Calculated properties

YAG (Y3Al5O12) (space group Ia-3d), Ni on Y's site by HSE06 hybrid DFT (remark: less sure for a partly filled d or f shell; the carriers may be the host's own; a charge may not be stable; the host's gap may be too narrow; this method missed its lab check) => (+1/+2) defect level above the top of the valence band 0.43 eV, (+1/+2) defect level below the bottom of the conduction band 5.85 eV
Ru(0001) surface with a 1/4 ML p(2×2) oxygen adlayer in hcp hollow sites, surface Ru atom (bonded to 9 Ru, and to O and C of the adsorbate; 1.2 Å below the adsorbate-free surface's top heavy atom; one of 3 alike) beside intact adsorbed Cr(CO)6, adsorption density 0.99 nm⁻² by r2SCAN+rVV10 (remark: at best metastable, as a reacted form is lower) => Ru-Ru bond length (min) 2.55 angstrom, maximum Ru–Ru bond length 2.75 angstrom, distance from surface Ru to the bonded O atom of the adsorbate 2.12 angstrom, distance from surface Ru to the bonded C atom of the adsorbate 2.19 angstrom
amorphous gallium-zinc oxide (1:1 Ga:Zn), Ga atom (bonded to 4 O; 3.65 Å from the defect) at an O vacancy holding one H (charge +1; as H on metal; the missing O was bonded to 2 Ga and 1 Zn; nearest metals Ga at 1.8 Å, Zn at 2.0 Å, Ga at 3.1 Å, Ga at 3.5 Å and Zn at 3.6 Å) by HSE06 on r2SCAN geometries (remark: such values missed their lab check; a learned potential made the glass) => ⁷¹Ga quadrupole coupling C_Q (eQV_zz/h) -9.8 MHz
Ga segregant at the Ti-terminated Al(111)/TiN(111) coincidence interface, optimal segregation site, A = 0.90 nm² per solute, coincidence lattice of 13:12 surface meshes, azimuthal rotation 16.1°, TiN strained by -1.7% and -1.7% by r2SCAN meta-GGA (remark: an idealized interface, with no sites tried inside the TiN) => nearest Al neighbor distance of the Ga solute 2.57 angstrom, nearest Ti neighbor distance of the Ga solute 2.72 angstrom, Bader charge of solute Ga -1.07 e, Hirshfeld spin moment of the Ga solute 0.00 Bohr magnetons, gallium solute atomic volume from Voronoi analysis 17.3 Å³
second transition state (TS2) for breaking the Si-N bond of the Si3N4 model cluster Si(NHSiH₃)₂(NH₂)-NHSiH₃ with HF in water, 3 further explicit waters, etchant at 1 mol/L, associative path; at this point: 2 H transfers by B3LYP-D4/C-PCM => magnitude of the imaginary wavenumber 873 cm-1
O2 adsorbed on hydroxylated tetragonal SrTiO3(001), SrO-ended, with 3.3 OH that bridge two Sr and 3.3 lattice OH per nm², coverage 0.83 per nm², intact by ωB97M-V//r2SCAN+rVV10 (remark: not checked against measurements; the real surface's reconstruction is left out; the surface is metastable, as it has a lower form) => adsorption energy E_ads (negative = exothermic) -0.19 eV
tetragonal (P42/nmc) Hf₀.₅Zr₀.₅O₂ co-doped with 3.12 at.% Ba and 6.25 at.% Ta (cation basis), 0 GPa, Zr₁₅Hf₁₄Ta₂BaO₆₄ quasirandom supercell, single configuration by DFT-LDA (remark: not checked against measurements; the tetragonal cell is distorted, and is tetragonal only on average) => shortest axis of the pseudocubic unit cell 5.057 angstrom, length of the middle pseudocubic axis 5.063 angstrom, pseudocubic long-axis length 5.119 angstrom
IrO2 (space group P42/mnm), (110) surface, rutile-type structure, 15.9 Å slab, relaxed in the 1×1 cell, cut between atomic planes 0.74 Å apart, with O outermost on both sides by r2SCAN meta-GGA (remark: may be of another magnetic state) => work function 6.0 eV
bilayer of boron phosphide on MoSSe (S-Mo-Se from the bottom) midway between AbA Ba and AbA Cb stacking, stacking listed bottom to top, anions in uppercase, layers strained to a common in-plane lattice constant by rev-vdW-DF2 (remark: not checked against measurements) => electrostatic potential jump from the vacuum below to the vacuum above 899.5 mV
body-centered cubic niobium, Ta_Nb center by DFT (PBEsol) (remark: a doubtful electronic state; this method missed its lab check) => Ω_rel 0.2 Å³
diffusion of rhenium along the Σ3 (112)[11̄0] symmetrical tilt grain boundary in body-centered cubic tungsten by DFT (PBEsol) (remark: the same calculation in r2SCAN missed its lab check) => ΔE_seg (reference: most stable solute site in bulk W, negative = segregation favored) -0.25 eV
splitting of surface-bound SiH₃N(CH₃)₂ into surface-bound SiH₂N(CH₃)₂ and H on the Ni/Si-terminated (111) face of NiSi already carrying 6.9 adsorbed chlorine atoms per square nanometer, slab cell with a surface area of 1.16 nm² by RPBE//rev-vdW-DF2 (remark: the surface itself rearranges; the layer rearranges into a higher form than its reference, and a lower one may exist) => ETS relative to the gas-phase reactant 1.66 eV
HfZrO4 (space group Pc), Mg on Hf's site next to N on O's site, polar orthorhombic phase, Hf and Zr in alternate (001) planes, charge +2, spin 1/2, on the O site with 2 Hf and 1 Zr at a mean 2.11 Å, about C1 symmetry, nucleus: Zr with 7 O at 2.09 to 2.29 Å, 3.02 Å from the atom with the most spin by r2SCAN on HSE06 geometries (remark: the isotropic part is numerically unsure by about 3 MHz; the isotropic part lacks core polarization; in a test radical the isotropic part was over 25% off the all-electron value) => ⁹¹Zr isotropic hyperfine coupling constant -21.2 MHz
Rh(C2H4)2(acac) adsorbed on Rh(211) precovered with 4.5 Si per nm², 1.78 nm² cell, acac: acetylacetonate by rev-vdW-DF2 (remark: this method missed its lab check on clean surfaces; it binds differently on the clean surface) => change in adsorption energy relative to the clean surface (positive = weaker binding) -0.16 eV
silicon (space group Fd3̄m), calcium interstitial at the 30° Shockley partial, Burgers vector 1/6⟨112⟩, line along ⟨110⟩, glide plane (111), core structure: glide set, with its core atoms paired along the line, one defect per 15.4 Å of line by r2SCAN meta-GGA => shortest interatomic distance from Ca in the bulk crystal (charge state +2) 2.58 angstrom, q_Löwdin(Ca), bulk, defect charge +2 1.78 e
the aqueous cleavage of the Ti-O bond of TiF3-OTi(OH)3 (a cluster model of TiO2) by F⁻, 3 further explicit waters, etchant at 1 mol/L, a path on which the metal first binds the new group by ωB97M-V/SMD//B3LYP-D4 (remark: this method missed its lab check; the change with temperature is unreliable; the metal has fewer neighbors than in many solids, so may react far more easily than its film; the metal may hold too few waters; ωB97M-V's barriers on metals are below measured ones; forms with a further bridge, which can be much lower, were left out) => maximum Gibbs energy rise from the reactants or any minimum to a later transition state at 80 °C 62.7 kJ mol⁻¹, log10 of the pseudo-first-order Eyring rate constant per bond in s⁻¹ at 80 °C and 1 mol/L etchant 3.6
Sn cluster with 4 atoms on θ-TaN(0001), the next N sites being fully occupied by NH, lowest-energy structure lying parallel to the surface by DFT (PBEsol) (remark: a lower flat form between the capping groups may have been missed; an idealized termination) => r_min(Sn-Sn) within the cluster 2.83 angstrom, d_min(H_surf) 2.80 angstrom, Q_Bader of the cluster -0.08 e, net Hirshfeld spin moment of the cluster 0.0 Bohr magnetons, E_adh (vs. isolated cluster at its as-adsorbed geometry, positive if bound) 0.64 eV
monoclinic HfO2 (space group P21/c), Ti on Hf's site next to interstitial Li, net spin 1 μB at charge 0 and 2 μB at charge -1 by HSE06 hybrid DFT (remark: such barriers missed their lab check, and real ones can be far lower) => Eb,n (classical, CC diagram, q = 0 before capture) 0.00 eV, electron capture barrier from Marcus theory (initial charge state 0) 0.00 eV
zinc-blende GaP (space group F-43m), Si on Ga's site next to a vacancy of Ga, charge 0, spin 1, about Cs symmetry, nucleus: Si with 4 P at 2.23 to 2.30 Å, part of the defect, 4.55 Å from the atom with the most spin by PBEsol on HSE06 geometries => spin-up minus spin-down electron count in the atom's Voronoi cell 0.001 electrons
reaction Pt(CH3)3(Cp)* + O* → Pt(cyclo[CCHCHCHCH])(CH3)3* + OH* on Pt(111) by rev-vdW-DF2 => TS C···H distance (bond cleavage) 1.31 angstrom, H-O separation at the saddle point for the nascent bond 1.37 angstrom, magnitude of the TS imaginary frequency with the slab atoms held fixed 998 cm-1, net atomic Bader charges summed over the adsorbate in the transition state -0.31 e, ZPE difference between transition state and initial state -0.09 eV
α-alumina, nearest-neighbor Cuᵢ–Mg_Al pair, charge -1, spin 1/2, about C3 symmetry, nucleus: Al with 3 O at 1.79 Å and 1 Cu at 2.12 Å, with the most spin by PBEsol on HSE06 geometries (remark: this charge is never the stable one; the isotropic part lacks core polarization) => isotropic ²⁷Al HFCC 899 MHz, b(²⁷Al) = (A∥ − A_iso)/2 23.5 MHz
bare anatase TiO2(101), one impact of a neutral 25 eV Ar atom, normally incident, aim offset 0.1 Å from the highest Ti atom, line passing O (at the top) at 1.58 Å and Ti (0.9 Å below the top) at 0.10 Å, slab 0 K, depth origin at the host's highest atom, increasing downward, negative above by r2SCAN molecular dynamics (remark: one trajectory, not a mean) => change in potential energy ΔU at t = 1.2 fs -0.02 eV, change in potential energy ΔU at t = 7.1 fs -0.02 eV, change in potential energy ΔU at t = 13 fs 0.17 eV, change in potential energy ΔU at t = 18.9 fs 1.65 eV, change in potential energy ΔU at t = 26.3 fs 11.47 eV, change in potential energy ΔU at t = 29 fs 15.55 eV
boron nitride (space group F4̄3m), B_N center, charge 0, spin 1, about Cs symmetry, nucleus: N with 4 B at 1.54 to 1.58 Å, 2.57 Å from the atom with the most spin, mean of 2 alike by PBEsol on HSE06 geometries (remark: the ground state is unsure) => ¹⁴N isotropic hyperfine coupling constant 3.46 MHz, nitrogen-14 anisotropic hyperfine parameter (A∥ − a)/2 1.50 MHz, ¹⁴N quadrupole coupling constant e²qQ/h -0.25 MHz, spin-up minus spin-down electron count in the atom's Voronoi cell 0.053 electrons
wurtzite aluminum nitride (space group P6₃mc), nearest-neighbor Li_Al–Ga_Al pair, charge -1, spin 1/2, about Cs symmetry, nucleus: N with 3 Al at 1.82 to 1.85 Å and 1 Li at 1.95 Å, 3.31 Å from the atom with the most spin, mean of 2 alike by r2SCAN on HSE06 geometries (remark: the sign means little, as η is near 1) => ¹⁴N quadrupole coupling constant e²qQ/h -0.51 MHz
ordered Ga₀.₈₇₅Al₀.₁₂₅As (space group F4̄3m), Cu_Al center, atomically ordered alloy by r2SCAN meta-GGA => net atomic charge of Cu from Bader analysis, defect charge state 0 0.28 e, net atomic charge of Cu from Bader analysis, defect charge state -1 0.26 e, net atomic charge of Cu from Bader analysis, defect charge state -2 0.20 e
Si vacancy near the SiO₂ interface with fully relaxed (001)-oriented Si₀.₂₅Ge₀.₇₅, 1.0 Å into the Si0.25Ge0.75 from interface 1, at a site bonded to 1 Ge + 1 O + 2 Si, Fermi level at the VBM of Si0.25Ge0.75, against Si by r2SCAN meta-GGA (remark: one site in one model; includes a wider rearrangement of the stack; not checked against measurements) => formation energy for a defect charge of -1 2.50 eV
Si₀.₅Ge₀.₅(100)-2×1:H (one per dimer atom) after H→F exchange at 0.8 per nm², recoil ejection of SiF from the surface, single-trajectory result for a 8.598 eV outward normal recoil of the whole SiF group, 2 Si-Si and 1 Si-Ge bonds to the surface, Si 1.57 Å below the highest atom, 1.22 nm² cell at 0 K by r2SCAN molecular dynamics => change in potential energy ΔU at t = 97.3 fs 6.34 eV, change in potential energy ΔU at t = 119.8 fs 6.48 eV, change in potential energy ΔU at t = 143.8 fs 6.68 eV
Sn₄Ni₃ (space group C2/m), isotypic with Ni₃Sn₄ (b < c < a, β = 105°), stretched along [001] with all other stresses free to relax by r2SCAN meta-GGA => transverse strain along [010] at 1% tensile strain -0.4 %, transverse strain along [010] at 2.5% tensile strain -0.9 %, transverse strain along [010] at 5% tensile strain -1.9 %, transverse strain along [010] at 7.5% tensile strain -3.1 %, transverse strain along [010] at 8.8% tensile strain -3.7 %, transverse strain along [010] at 10% tensile strain -4.3 %
hydroxylated β-Ga2O3(010), with 5.8 terminal OH and 5.8 bridging OH per nm², reaction OH* + NH3 → NH2* + H2O (surface group's replacement), 1.37 nm² cell by transition-state theory on RPBE//r2SCAN+rVV10 (remark: not checked against measurements; the barrier may be largely the molecule's release from another site) => decadic logarithm of the rate per available site in 1/s, from the gas phase over the barrier, at 1 Torr and 200 °C -3.8, decadic logarithm of the rate per available site in 1/s, from the gas phase over the barrier, at 1 Torr and 300 °C -2.8, decadic logarithm of the rate per available site in 1/s, from the gas phase over the barrier, at 1 Torr and 400 °C -2.0, log10 of the rate constant in s⁻¹ from the adsorbed state at 100 °C 1.4, log10 of the rate constant in s⁻¹ from the adsorbed state at 200 °C 3.9, log10 of the rate constant in s⁻¹ from the adsorbed state at 300 °C 5.5
the reactant complex of the gas-phase abstraction Ir(acac)(cod) + CH3 → Ir(CH3C(O)CHC(CH2)O)(cod) + CH4, doublet; acac: acetylacetonate, cod: 1,5-cyclooctadiene by ωB97M-V//ωB97X-D3(BJ) (remark: not checked against measurements) => relative enthalpy at 298 K (vs. separated reactants) -75.9 kJ mol⁻¹
α-AlF₃(112̄0) surface, ligand transfer F* + SiCl4 → Cl* + SiFCl3, which hands Cl to a top Al atom (originally bonded to 5 F), 1.39 nm² slab cell by ωB97M-V//r2SCAN+rVV10 (remark: not checked against measurements) => energy of the most strongly bound state found relative to the separated reactants -1.22 eV, energy of the separated products relative to the most strongly bound state found 0.94 eV
Ge(100)-2×1 saturated with one SH and one H per dimer (SH groups aligned on one side of the row), band of the symmetric C-H stretch of CH3 bonded to Si (3 modes per cell) at the reacting site after the step S-H* + SiMe3(NMe2) → S-SiMe3* + HNMe2, 1.3 nm² per periodic cell by DFT (PBEsol) (remark: not checked against measurements; the product may have lower forms) => IR intensity per cell from the dynamic dipole normal to the surface 4.5 km/mol